DFT results

compound; system; theory; remark; result
low-cristobalite SiO2(101) carrying 4.9 single silanol (≡Si–OH) sites per nm²; etch step (*O)3Si(CH3) + HCl(g) → (*O)2SiCl(CH3) + *OH (HCl breaking the Si-O back bond), lateral cell size: 1.63 nm²; r²SCAN+rVV10; -; "length of the new Si-Cl bond in the product 2.09 Å; length of the new O-H bond in the product 0.96 Å"
the gas-phase dissociative ionization e⁻ + GeCl(OMe) → Ge(OMe)⁺ + Cl + 2 e⁻; -; PBE0-D3(BJ)//ωB97X-D3(BJ); not checked against measurements; thermochemical threshold energy at 0 K 10.83 eV